Computed values

tetragonal Ni$_{5}$LiP [P4/mmm, no. 123] was studied in DFT-HSE06, where its calculated band gap equals 0.00 eV.